SnCu (P4/mmm), in the AlCu lattice; WC; near-Fermi-level density of states (DOS, window half-width ≈ 0.2 eV) 0.325 states/eV per atom; average vF 12.98 10⁵ m/s
MoNi3 (Pmmn), shear strain of +0.75% between the [010] and [001] directions; DFT (LDA); near-Fermi-level density of states (DOS, window half-width ≈ 0.2 eV) 0.778 states/eV per atom
W2MoN3 (Amm2), -3% biaxial strain in the (010) plane; DFT-PBE; near-Fermi-level density of states (DOS, window half-width ≈ 0.2 eV) 0.507 states/eV per atom; mean biaxial stress (tension positive) -24.58 GPa
Co3RhAl4 (Im-3m); DFT-PBE; near-Fermi-level density of states (DOS, window half-width ≈ 0.2 eV) 0.403 states/eV per atom; VRH shear modulus G 106.9 GPa; Young's modulus (Voigt–Reuss–Hill average) 268.5 GPa; elastic stiffness c11 288.4 GPa; elastic stiffness c12 130.0 GPa; elastic stiffness c44 130.7 GPa
CoNi2Cu (P2/m), -2.4% [010] uniaxial strain, lateral dimensions fixed; DFT-PBEsol; near-Fermi-level density of states (DOS, window half-width ≈ 0.2 eV) 1.274 states/eV per atom; average vF 2.436 10⁵ m/s; spin polarization ratio near the Fermi energy -70.60 %; largest on-site spin moment 1.601 Bohr magnetons; strain energy 7.973 meV/atom; longitudinal stress in uniaxial tension (+) or compression (−) -10.34 GPa
Li2AuGa (F-43m), under an applied pressure of 10 GPa; MS2; near-Fermi-level density of states (DOS, window half-width ≈ 0.2 eV) 0.265 states/eV per atom; average vF 11.16 10⁵ m/s
HfNbC2 (P4/mmm); DFT-PBEsol; near-Fermi-level density of states (DOS, window half-width ≈ 0.2 eV) 0.305 states/eV per atom; average vF 6.962 10⁵ m/s
VNbCN (Pmm2); DFT-PBE; near-Fermi-level density of states (DOS, window half-width ≈ 0.2 eV) 0.540 states/eV per atom